First-principles data

Si (silicon), substitutional Pt impurity next to a substitutional As impurity, charge 0, spin 1/2, about Cs symmetry, nucleus: Si with 1 Pt at 2.31 Å and 3 Si at 2.33 to 2.39 Å, 2.31 Å from the atom with the most spin by r²SCAN on HSE06 geometries => net spin on the atom (in its Voronoi cell) 0.015 electrons